PET-OMAD-S (machine-learned potential) gives Ag6CS (space group No. 187) a volume of 16.2 Å³/atom.
PBE gives CoNiAl2 (space group No. 65) a volume of 11.9 Å³/atom.